Calculated properties

rev-vdW-DF2 run on C2H4 adsorbate on a clean TiN(100) substrate, not dissociated, surface concentration 0.86E14 cm-2 finished: min. d(C–Ti), adsorbate C to surface Ti = 2.74 angstrom